Within r²SCAN, BaSrCaFeS6 [P42/mmc] (remark: doubtful: it includes the strain energy of another functional's geometry) is found to have a ΔH_f of -1.28 eV atom⁻¹.
Within HSEsol+SOC, orthorhombic Al2 Cu2 Pt1 Rh1 [#42] is found to have a calculated band-gap energy of 0.00 eV.
Within mTASK, tetragonal dimanganese boride (Mn2B) [#140] is found to have an electronic DOS in a window of about ±0.2 eV centered on the Fermi energy of 0.734 states/eV per atom.
rhombohedral diarsenic tritelluride ((0001) plane strained biaxially by +2.25%) was studied in r²SCAN+D4, where its energy relative to the unstrained structure equals 7.712 meV/atom and its ⟨σ_∥⟩ (tension positive) equals 1.883 GPa.
Within OFR2, monoclinic strontium superoxide (SrO4) [#15] is found to have an optical reflectivity at a wavelength of 589 nm of 74.55 %, a RI at 589 nm of 0.079, a k at 589 nm of 0.279, a RI at 193 nm of 1.685 and a k at 193 nm of 0.276.
orthorhombic Ir2 Mg1 O6 [#65] was studied in N12, where its calculated band-gap energy equals 0.00 eV.
Hf2Ir2CoNiAl2 [P-4m2] was studied in PBEsol, where its ΔH_f equals -0.81 eV atom⁻¹.
cubic Ag1 Ba1 P1 Sr1 [#216] was studied in r²SCAN, where its m_h* (harmonic average over directions) equals 0.257 m₀ and its median ħω of optical transitions equals 1.400 eV.
Within HISS, tetragonal C1 Ge1 La1 Si1 W2 [#99] (with the lattice vectors of LaCr2SiGeC) is found to have an electronic DOS in a window of about ±0.2 eV centered on the Fermi energy of 0.242 states/eV per atom.
Within PBEsol, monoclinic ordered InHf0.5Zr0.5F5 [#8] is found to have a density of 3.889 g/cm^3, a nearest-neighbor distance averaged over all atoms of 2.078 Å, an a-axis length of 10.11 Å, a length of lattice vector b of 7.749 Å, a lattice constant c of 8.317 Å and a β (conventional cell) of 115.3 degrees.
Within SevenNet-0 (machine-learned potential), Y6In2CN [P4/mmm] is found to have a lowest Γ-point phonon frequency excluding acoustic modes (imaginary reported as negative) of 48.64 1/cm.
Within rev-vdW-DF2, InSb3S2Te4 [Pm] (+1% biaxial strain in the (001) plane) (remark: doubtful: the gap is so narrow that the bands may be crossed or inverted) is found to have a calculated band-gap energy of 0.09 eV.
Within MACE-MPA-0 (machine-learned potential), tetragonal Ce1 In1 O1 Se2 [#129] is found to have a ΔH_f of -1.85 eV atom⁻¹.
Mg4CdTe5 [P3m1] was studied in TPSS, where its calculated min. direct gap equals 1.811 eV.
orthorhombic Co1 Fe2 Ge8 Ni1 [#71] ((010) plane strained biaxially by +0.8%) was studied in SevenNet-0 (machine-learned potential), where its average volume per atom equals 17.3 A^3/atom.
Within OFR2, trigonal Mo1 Nb2 Se4 Te2 [#156] is found to have an electronic DOS in a window of about ±0.2 eV centered on the Fermi energy of 0.795 states/eV per atom.